Computed values

Calculations on ordered Mg0.25Zn0.75S (P-43m) with r2SCAN+rVV10 yield an E_form of -1.13 eV/atom.